First-principles data

crystal & space group & case & functional & remark & result \\
\hline
potassium sodium calcium bromide KNaCa2Br6 & R3, no. 146 & - & GGA-PBEsol & - & wavenumber of the lowest-lying optical phonon at the Brillouin zone centre (negative if imaginary) 42.41 cm^-1; average high-frequency dielectric constant 3.022; orientationally averaged refractive index in the long-wavelength limit 1.738; birefringence Δn (ne − no) 0.003 \\
PbGeTe4 & I422, no. 97 & (001) in-plane biaxial strain of +0.5% & HSE & - & wavenumber of the lowest-lying optical phonon at the Brillouin zone centre (negative if imaginary) -109.3 cm^-1 \\
potassium sodium arsenide KNa2As & Fm-3m, no. 225 & - & PET-OMat-S (machine-learned potential) & - & wavenumber of the lowest-lying optical phonon at the Brillouin zone centre (negative if imaginary) 87.55 cm^-1 \\
InGaAs2O8 & P-1, no. 2 & - & MACE-MPA-0 (machine-learned potential) & - & wavenumber of the lowest-lying optical phonon at the Brillouin zone centre (negative if imaginary) 103.8 cm^-1 \\
Ga4S4TeSe & Imm2, no. 44 & - & r²SCAN & - & wavenumber of the lowest-lying optical phonon at the Brillouin zone centre (negative if imaginary) 54.10 cm^-1; average high-frequency dielectric constant 5.387; orientationally averaged refractive index in the long-wavelength limit 2.321 \\
barium magnesium copper phosphide BaMgCu2P2 & P-3m1, no. 164 & - & HSE12s & - & wavenumber of the lowest-lying optical phonon at the Brillouin zone centre (negative if imaginary) 80.28 cm^-1 \\
cadmium mercury zinc sulfide Cd3HgZn2S6 & P3m1, no. 156 & - & Stillinger-Weber (force field) & - & wavenumber of the lowest-lying optical phonon at the Brillouin zone centre (negative if imaginary) 36.17 cm^-1 \\
intermetallic FeBi2 & Pnnm, no. 58 & - & r²SCAN & - & wavenumber of the lowest-lying optical phonon at the Brillouin zone centre (negative if imaginary) 50.78 cm^-1 \\
indium telluride In2Te3 & I4_1md, no. 109 & - & GGA-PBEsol & - & wavenumber of the lowest-lying optical phonon at the Brillouin zone centre (negative if imaginary) 20.86 cm^-1 \\
Ga6AlAsSb6 & Imm2, no. 44 & [100] axis strained uniaxially by +1% & HSE & - & wavenumber of the lowest-lying optical phonon at the Brillouin zone centre (negative if imaginary) 41.89 cm^-1 \\
Ag2AlBS4 & I-4, no. 82 & - & r²SCAN & - & wavenumber of the lowest-lying optical phonon at the Brillouin zone centre (negative if imaginary) 37.35 cm^-1; average high-frequency dielectric constant 6.058; orientationally averaged refractive index in the long-wavelength limit 2.461; birefringence Δn (ne − no) -0.098 \\
LaSc2H3At6 & Cm, no. 8 & lattice parameters set to LaSc2F3At6 values & PET-MAD-S 1.6+D3(BJ) (machine-learned potential) & - & wavenumber of the lowest-lying optical phonon at the Brillouin zone centre (negative if imaginary) 45.13 cm^-1 \\
PdIn & Pm-3m & -0.8% uniaxial strain along [110] & LDA & - & wavenumber of the lowest-lying optical phonon at the Brillouin zone centre (negative if imaginary) 145.4 cm^-1 \\
tin chloride SnCl4 & I-42m, no. 121 & - & vdW-DF-cx & - & wavenumber of the lowest-lying optical phonon at the Brillouin zone centre (negative if imaginary) 60.17 cm^-1 \\
titanium gallium silicide TiGaSi & Cmcm, no. 63 & (001) in-plane biaxial strain of -2.4% & r²SCAN & - & wavenumber of the lowest-lying optical phonon at the Brillouin zone centre (negative if imaginary) 116.3 cm^-1 \\
Ruddlesden-Popper Ba2ZrO4 & - & [100] axis strained uniaxially by +2% & GGA-PBEsol & - & wavenumber of the lowest-lying optical phonon at the Brillouin zone centre (negative if imaginary) 61.55 cm^-1 \\
Nb8Ni3Ru & C2/m & -2% biaxial strain in the (001) plane & GGA-PBEsol & - & wavenumber of the lowest-lying optical phonon at the Brillouin zone centre (negative if imaginary) 84.08 cm^-1 \\
TiGe3C4 & R3m & - & GGA-PBEsol & - & wavenumber of the lowest-lying optical phonon at the Brillouin zone centre (negative if imaginary) 97.93 cm^-1; average high-frequency dielectric constant 10.74; orientationally averaged refractive index in the long-wavelength limit 3.277 \\
calcium cadmium oxide Ca3CdO4 & Pmmm, no. 47 & -1.5% (001) biaxial strain, out-of-plane dimension fixed & r²SCAN & - & wavenumber of the lowest-lying optical phonon at the Brillouin zone centre (negative if imaginary) 115.3 cm^-1; average high-frequency dielectric constant 3.921; orientationally averaged refractive index in the long-wavelength limit 1.980 \\
Cu2ZnSiSe2Te2 & Fmm2, no. 42 & - & GGA-PBEsol & - & wavenumber of the lowest-lying optical phonon at the Brillouin zone centre (negative if imaginary) 50.88 cm^-1 \\
ZrWSSe3 & P3m1 & - & GFN1-xTB (tight binding) & doubtful: it relaxed to a cell whose proportions differ from the given one's by over 8% & wavenumber of the lowest-lying optical phonon at the Brillouin zone centre (negative if imaginary) 19.03 cm^-1 \\
HgZn3STe3 & R3m & on the lattice of HgCd3STe3 & PET-OMAD-S+D3(BJ) (machine-learned potential) & - & wavenumber of the lowest-lying optical phonon at the Brillouin zone centre (negative if imaginary) 24.70 cm^-1 \\
Sc4SSeTe4 & Pm, no. 6 & - & rVV10 & - & wavenumber of the lowest-lying optical phonon at the Brillouin zone centre (negative if imaginary) 56.60 cm^-1 \\
sodium cadmium phosphide NaCdP & P6_3/mmc, no. 194 & - & GAM & - & wavenumber of the lowest-lying optical phonon at the Brillouin zone centre (negative if imaginary) 36.93 cm^-1 \\
intermetallic YbNi4Cd & F-43m, no. 216 & (111) in-plane biaxial strain of -3% & GGA-PBEsol & - & wavenumber of the lowest-lying optical phonon at the Brillouin zone centre (negative if imaginary) 128.6 cm^-1 \\
yttrium hafnium nitride YHf2N3 & P-3m1, no. 164 & [0001] axis strained uniaxially by +2% & HSE & - & wavenumber of the lowest-lying optical phonon at the Brillouin zone centre (negative if imaginary) 99.76 cm^-1 \\
gallium aluminum phosphide Ga3AlP4 & R3m, no. 160 & - & GFN1-xTB (tight binding) & - & wavenumber of the lowest-lying optical phonon at the Brillouin zone centre (negative if imaginary) 58.39 cm^-1 \\
Hf2V3Co & R-3m & - & r²SCAN & - & wavenumber of the lowest-lying optical phonon at the Brillouin zone centre (negative if imaginary) 101.2 cm^-1 \\
lead cadmium sulfide Pb3Cd2S5 & R-3m, no. 166 & - & PET-OMAD-S (machine-learned potential) & - & wavenumber of the lowest-lying optical phonon at the Brillouin zone centre (negative if imaginary) 34.49 cm^-1 \\
VO2(R) & - & +2% strain along [110], no Poisson relaxation & GGA-PBEsol & - & wavenumber of the lowest-lying optical phonon at the Brillouin zone centre (negative if imaginary) -245.2 cm^-1 \\
Cu2TeF6 & R-3, no. 148 & - & r2SCAN+D3(BJ) & - & wavenumber of the lowest-lying optical phonon at the Brillouin zone centre (negative if imaginary) -58.61 cm^-1 \\
chalcopyrite CdSnAs2 & - & -1.5% (100) biaxial strain, out-of-plane dimension fixed & GGA-PBEsol & - & wavenumber of the lowest-lying optical phonon at the Brillouin zone centre (negative if imaginary) 34.32 cm^-1 \\